rhombohedral CoFeO3 (R3c, #161) by PBE+U => magnetization M 0.00 μB per atom